Computed values

(0 1 0) In2Au2Sn surface (P2_1/m), 4.7 Å film / r2SCAN+SOC (remark: doubtful: it includes the strain energy of another functional's geometry) / E_surf: 0.69 J m⁻²
AuHg2InS4 (Pmn2_1) / DFT-HSE06 / V/N: 25.7 Å^3/atom
La5Ag3 (P4/mmm), Sr-on-La substitution (Sr_La) (next to 8 Ag and 6 La), 1 in 20 / OFR2 / D(E) averaged from about 0.4 eV below to about 0.4 eV above E_F: 1.180 states/eV per atom
HfTi6SiC4 (P-6m2) / DFT-r2SCAN / D(E) averaged from about 0.4 eV below to about 0.4 eV above E_F: 0.432 states/eV per atom
CaAuGa (Imm2), (100) surface, 6.7 Å film / DFT-r2SCAN / E_surf: 1.06 J m⁻²
TaPtTe5 (P2_1/m), neutral Ta-site vacancy (V_Ta), 28-atom cell, from the pure elements / HSE06+D3(BJ) (remark: doubtful: it includes the strain energy of another functional's geometry) / defect formation enthalpy ΔH_f: 3.80 eV
(0 1 0) ZrNb2C3 surface (Immm), 9.0 Å film / DFT-PBEsol / D(E) averaged from about 0.2 eV below to about 0.2 eV above E_F: 0.245 states/eV per atom
Sc2PdSi2, thin (100)-oriented layer, about 13 Å thick (on the ordered crystal's own axes), with Zr for the outermost Sc / HISS / E_vac − E_F: 3.73 eV
Au5SiSb (P4/mmm), neutral interstitial N atom (N_i), 28-atom cell / DFT-PBEsol / displacement d_max of the most displaced host atom: 0.419 Å
Ca6PdSb2 (P-62m), Sn-on-Sb substitution (Sn_Sb), 16.7% Sn / DFT-r2SCAN / lattice parameter a: 8.324 Å / c: 4.544 Å / average of the 9 shortest interatomic distances from the doping site: 3.309 Å / volumetric strain based on volume per atom: 0.361 %
(0001) Ca4Pd2Au surface (R-3m), 8.1 Å film / vdW-DF3-opt1 (remark: doubtful: it includes the strain energy of another functional's geometry) / E_surf: 0.61 J m⁻²
Sc4In2AlN7 (C2/m), neutral Sc-on-In antisite, 42-atom cell, from the pure elements / DFT (LDA) (remark: doubtful: it includes the strain energy of another functional's geometry) / defect formation enthalpy ΔH_f: -4.60 eV
(1 0 0) Nb2S surface (C2/m), 20.4 Å film / DFT-PBEsol / E_surf: 1.18 J m⁻²
Ni6InSn (P-6m2) / DFT-HSE06 / D(E) averaged from about 0.4 eV below to about 0.4 eV above E_F: 0.539 states/eV per atom
PtAgCu2 (R-3m), (11-20) surface, 4.1 Å film / BEEF-vdW / E_vac − E_F: 4.82 eV
K2MgGeS4 (I-42m), (100) surface, 3.8 Å film / WC / VBM depth below vacuum: 5.83 eV
Hf3Ti3Ge2Si (P31m), neutral antisite Ge on the Ti sublattice (Ge_Ti), 27-atom cell, from the pure elements / DFT-HSE06 (remark: doubtful: it includes the strain energy of another functional's geometry) / defect formation enthalpy ΔH_f: 1.46 eV
In3Ga3P2Sb2As2 (C2) / DFT-PBEsol / V/N: 26.3 Å^3/atom
(1 1 0) TaRu3Al2 surface (P4/mmm), 8.7 Å film / DFT-HSE06 (remark: doubtful) / D(E) averaged from about 0.2 eV below to about 0.2 eV above E_F: 0.433 states/eV per atom
InSn5, (010) film, about 14 Å thick ({110} on the underlying tetragonal axes), with Pb for the outermost Sn / MVS / E_vac − E_F: 3.73 eV
In3GaScAlP6 (C2) / DFT-HSE06 / onset energy of strong light absorption (abs. coeff. 10/μm): 3.065 eV / R at 589 nm: 26.78 % / n(589 nm): 3.145 / extinction coefficient at 589 nm: 0.000 / n(193 nm): 2.076 / extinction coefficient at 193 nm: 2.313
Chevrel phase CeMo6S8, Nb-on-Mo substitution (Nb_Mo), 1 in 12 / DFT (LDA) / substitutional energy: -0.12 eV
ordered Cs1.75K0.25CdPb (Cm), middle pair / DFT-r2SCAN / defect pairing energy (negative when pairing is favourable): -0.009 eV
FePtNi5 (R3m) / EAM (force field) / compression modulus: 168 GPa